DFT-r2SCAN predicts that La2Ir4GaP3 (space group P-4m2) has an imaginary dielectric function ε$_{2}$ (interband only) at 3 eV of 15 and an imaginary dielectric function ε$_{2}$ (interband only) at 5 eV of 9.1.

DFT-r2SCAN gives Au1 Fe2 Pt1 (space group P4/mmm, tetragonal) an imaginary dielectric function ε$_{2}$ (interband only) at 3 eV of 13 and an imaginary dielectric function ε$_{2}$ (interband only) at 5 eV of 6.8.

DFT-r2SCAN predicts that Ag2 Mg3 Sn1 (space group P4/mmm, tetragonal) has an imaginary dielectric function ε$_{2}$ (interband only) at 0.5 eV of 75, an imaginary dielectric function ε$_{2}$ (interband only) at 0.75 eV of 78, an imaginary dielectric function ε$_{2}$ (interband only) at 1 eV of 44, an imaginary dielectric function ε$_{2}$ (interband only) at 1.25 eV of 39, an imaginary dielectric function ε$_{2}$ (interband only) at 1.5 eV of 23 and an imaginary dielectric function ε$_{2}$ (interband only) at 2 eV of 12.

DFT-r2SCAN predicts that Pt2 Ru1 Sc3 (space group P$\bar{3}$m1, trigonal) has an imaginary dielectric function ε$_{2}$ (interband only) at 3 eV of 10 and an imaginary dielectric function ε$_{2}$ (interband only) at 5 eV of 12.

DFT-r2SCAN gives Ni1 Pt3 Si4 Sr2 (space group P$\bar{4}$m2, tetragonal) an imaginary dielectric function ε$_{2}$ (interband only) at 3 eV of 8.2 and an imaginary dielectric function ε$_{2}$ (interband only) at 5 eV of 5.7.

DFT-r2SCAN predicts that Ag6 Au1 Mg1 (space group P4/mmm, tetragonal) has an imaginary dielectric function ε$_{2}$ (interband only) at 0.5 eV of 106, an imaginary dielectric function ε$_{2}$ (interband only) at 0.75 eV of 34, an imaginary dielectric function ε$_{2}$ (interband only) at 1 eV of 14, an imaginary dielectric function ε$_{2}$ (interband only) at 1.25 eV of 7.1, an imaginary dielectric function ε$_{2}$ (interband only) at 1.5 eV of 4.2 and an imaginary dielectric function ε$_{2}$ (interband only) at 2 eV of 2.1.

DFT-r2SCAN predicts that Fe4 Nb1 W1 (space group F$\bar{4}$3m, cubic) has an imaginary dielectric function ε$_{2}$ (interband only) at 3 eV of 19 and an imaginary dielectric function ε$_{2}$ (interband only) at 5 eV of 12.

DFT-r2SCAN gives Rh7 Sc4 Si6 (space group Im$\bar{3}$m, cubic) an imaginary dielectric function ε$_{2}$ (interband only) at 0.5 eV of 35, an imaginary dielectric function ε$_{2}$ (interband only) at 0.75 eV of 14, an imaginary dielectric function ε$_{2}$ (interband only) at 1 eV of 11, an imaginary dielectric function ε$_{2}$ (interband only) at 1.25 eV of 13, an imaginary dielectric function ε$_{2}$ (interband only) at 1.5 eV of 15 and an imaginary dielectric function ε$_{2}$ (interband only) at 2 eV of 24.

DFT-r2SCAN gives Co1 Mn1 Rh2 (space group P4/mmm, tetragonal) an imaginary dielectric function ε$_{2}$ (interband only) at 0.5 eV of 44, an imaginary dielectric function ε$_{2}$ (interband only) at 0.75 eV of 28, an imaginary dielectric function ε$_{2}$ (interband only) at 1 eV of 25, an imaginary dielectric function ε$_{2}$ (interband only) at 1.25 eV of 34, an imaginary dielectric function ε$_{2}$ (interband only) at 1.5 eV of 31 and an imaginary dielectric function ε$_{2}$ (interband only) at 2 eV of 25.

DFT-r2SCAN gives fluorite-type ScH$_{2}$ an imaginary dielectric function ε$_{2}$ (interband only) at 0.5 eV of 0.00, an imaginary dielectric function ε$_{2}$ (interband only) at 0.75 eV of 0.00, an imaginary dielectric function ε$_{2}$ (interband only) at 1 eV of 0.00, an imaginary dielectric function ε$_{2}$ (interband only) at 1.25 eV of 0.11, an imaginary dielectric function ε$_{2}$ (interband only) at 1.5 eV of 1.2 and an imaginary dielectric function ε$_{2}$ (interband only) at 2 eV of 8.6.

DFT-r2SCAN gives Al2 In1 Pd1 Pt2 Zr3 (space group Amm2, orthorhombic) an imaginary dielectric function ε$_{2}$ (interband only) at 0.5 eV of 14, an imaginary dielectric function ε$_{2}$ (interband only) at 0.75 eV of 24, an imaginary dielectric function ε$_{2}$ (interband only) at 1 eV of 35, an imaginary dielectric function ε$_{2}$ (interband only) at 1.25 eV of 25, an imaginary dielectric function ε$_{2}$ (interband only) at 1.5 eV of 25 and an imaginary dielectric function ε$_{2}$ (interband only) at 2 eV of 32.

DFT-r2SCAN predicts that Mg1 Ti3 (space group P$\bar{6}$m2, hexagonal) has an imaginary dielectric function ε$_{2}$ (interband only) at 0.5 eV of 53, an imaginary dielectric function ε$_{2}$ (interband only) at 0.75 eV of 57, an imaginary dielectric function ε$_{2}$ (interband only) at 1 eV of 51, an imaginary dielectric function ε$_{2}$ (interband only) at 1.25 eV of 39, an imaginary dielectric function ε$_{2}$ (interband only) at 1.5 eV of 32 and an imaginary dielectric function ε$_{2}$ (interband only) at 2 eV of 19.

DFT-r2SCAN predicts that BaRh2In5 (space group Immm) has an imaginary dielectric function ε$_{2}$ (interband only) at 0.5 eV of 52, an imaginary dielectric function ε$_{2}$ (interband only) at 0.75 eV of 44, an imaginary dielectric function ε$_{2}$ (interband only) at 1 eV of 33, an imaginary dielectric function ε$_{2}$ (interband only) at 1.25 eV of 25, an imaginary dielectric function ε$_{2}$ (interband only) at 1.5 eV of 23 and an imaginary dielectric function ε$_{2}$ (interband only) at 2 eV of 16.

r2SCAN+rVV10 predicts that Ag2 Ge1 Te4 Zn1 (space group I$\bar{4}$2m, tetragonal) has an imaginary dielectric function ε$_{2}$ (interband only) at 3 eV of 7.7 and an imaginary dielectric function ε$_{2}$ (interband only) at 5 eV of 9.3.

DFT-r2SCAN predicts that Ni2 Rh1 Zn6 (space group P$\bar{3}$m1, trigonal) has an imaginary dielectric function ε$_{2}$ (interband only) at 3 eV of 10 and an imaginary dielectric function ε$_{2}$ (interband only) at 5 eV of 8.7.

DFT-r2SCAN predicts that Au3 Bi1 Ca2 (space group P6/mmm, hexagonal) has an imaginary dielectric function ε$_{2}$ (interband only) at 3 eV of 13 and an imaginary dielectric function ε$_{2}$ (interband only) at 5 eV of 5.4.

DFT-r2SCAN predicts that Au2 Ba2 Ge1 (space group C2/m, monoclinic) has an imaginary dielectric function ε$_{2}$ (interband only) at 0.5 eV of 32, an imaginary dielectric function ε$_{2}$ (interband only) at 0.75 eV of 34, an imaginary dielectric function ε$_{2}$ (interband only) at 1 eV of 22, an imaginary dielectric function ε$_{2}$ (interband only) at 1.25 eV of 23, an imaginary dielectric function ε$_{2}$ (interband only) at 1.5 eV of 20 and an imaginary dielectric function ε$_{2}$ (interband only) at 2 eV of 12.

DFT-r2SCAN gives Ge2 Pd1 Pt1 (space group Pmn2$_{1}$, orthorhombic) an imaginary dielectric function ε$_{2}$ (interband only) at 3 eV of 15 and an imaginary dielectric function ε$_{2}$ (interband only) at 5 eV of 10.

DFT-r2SCAN gives Cu1 Ga3 Pr1 (space group I4mm, tetragonal) an imaginary dielectric function ε$_{2}$ (interband only) at 3 eV of 17 and an imaginary dielectric function ε$_{2}$ (interband only) at 5 eV of 8.1.

DFT-r2SCAN predicts that C2 Ti1 Y1 (space group P6$_{3}$/mmc, hexagonal) has an imaginary dielectric function ε$_{2}$ (interband only) at 3 eV of 6.1 and an imaginary dielectric function ε$_{2}$ (interband only) at 5 eV of 8.3.

DFT-r2SCAN gives Nb1 Sc1 Zn6 (space group P4/mmm, tetragonal) an imaginary dielectric function ε$_{2}$ (interband only) at 0.5 eV of 80, an imaginary dielectric function ε$_{2}$ (interband only) at 0.75 eV of 57, an imaginary dielectric function ε$_{2}$ (interband only) at 1 eV of 32, an imaginary dielectric function ε$_{2}$ (interband only) at 1.25 eV of 29, an imaginary dielectric function ε$_{2}$ (interband only) at 1.5 eV of 25 and an imaginary dielectric function ε$_{2}$ (interband only) at 2 eV of 13.

DFT-r2SCAN gives La2Pd4AuSb3 (space group P-4m2) an imaginary dielectric function ε$_{2}$ (interband only) at 3 eV of 11 and an imaginary dielectric function ε$_{2}$ (interband only) at 5 eV of 7.2.

r2SCAN+rVV10 gives Ag2 Bi2 La1 (space group Cmcm, orthorhombic) an imaginary dielectric function ε$_{2}$ (interband only) at 3 eV of 15 and an imaginary dielectric function ε$_{2}$ (interband only) at 5 eV of 6.1.

DFT-r2SCAN predicts that Ga9 Rh2 Sc3 (space group Immm, orthorhombic) has an imaginary dielectric function ε$_{2}$ (interband only) at 0.5 eV of 26, an imaginary dielectric function ε$_{2}$ (interband only) at 0.75 eV of 25, an imaginary dielectric function ε$_{2}$ (interband only) at 1 eV of 34, an imaginary dielectric function ε$_{2}$ (interband only) at 1.25 eV of 28, an imaginary dielectric function ε$_{2}$ (interband only) at 1.5 eV of 36 and an imaginary dielectric function ε$_{2}$ (interband only) at 2 eV of 28.

DFT-r2SCAN gives Pt1 Zr2 (space group I4/mcm, tetragonal) an imaginary dielectric function ε$_{2}$ (interband only) at 3 eV of 15 and an imaginary dielectric function ε$_{2}$ (interband only) at 5 eV of 11.

DFT-r2SCAN gives Cu5 Rh1 Zn2 (space group Pbam, orthorhombic) an imaginary dielectric function ε$_{2}$ (interband only) at 3 eV of 9.2 and an imaginary dielectric function ε$_{2}$ (interband only) at 5 eV of 7.0.

DFT-r2SCAN predicts that Ge4 Mg1 Ni3 Y2 (space group P$\bar{4}$m2, tetragonal) has an imaginary dielectric function ε$_{2}$ (interband only) at 3 eV of 11 and an imaginary dielectric function ε$_{2}$ (interband only) at 5 eV of 11.

DFT-r2SCAN predicts that Sr2RhCu3Sb4 (space group P-4m2) has an imaginary dielectric function ε$_{2}$ (interband only) at 3 eV of 9.5 and an imaginary dielectric function ε$_{2}$ (interband only) at 5 eV of 8.1.

DFT-r2SCAN predicts that L10 PtCd has an imaginary dielectric function ε$_{2}$ (interband only) at 3 eV of 10 and an imaginary dielectric function ε$_{2}$ (interband only) at 5 eV of 6.7.

DFT-r2SCAN gives Al1 Au3 La2 Zn4 (space group P$\bar{4}$m2, tetragonal) an imaginary dielectric function ε$_{2}$ (interband only) at 0.5 eV of 86, an imaginary dielectric function ε$_{2}$ (interband only) at 0.75 eV of 52, an imaginary dielectric function ε$_{2}$ (interband only) at 1 eV of 31, an imaginary dielectric function ε$_{2}$ (interband only) at 1.25 eV of 21, an imaginary dielectric function ε$_{2}$ (interband only) at 1.5 eV of 19 and an imaginary dielectric function ε$_{2}$ (interband only) at 2 eV of 12.

DFT-r2SCAN predicts that BaPdPtSn2 (space group I-4m2) has an imaginary dielectric function ε$_{2}$ (interband only) at 3 eV of 8.1 and an imaginary dielectric function ε$_{2}$ (interband only) at 5 eV of 7.1.

DFT-r2SCAN predicts that Ge3 O1 Zr5 (space group P6$_{3}$/mcm, hexagonal) has an imaginary dielectric function ε$_{2}$ (interband only) at 0.5 eV of 58, an imaginary dielectric function ε$_{2}$ (interband only) at 0.75 eV of 38, an imaginary dielectric function ε$_{2}$ (interband only) at 1 eV of 23, an imaginary dielectric function ε$_{2}$ (interband only) at 1.25 eV of 20, an imaginary dielectric function ε$_{2}$ (interband only) at 1.5 eV of 17 and an imaginary dielectric function ε$_{2}$ (interband only) at 2 eV of 16.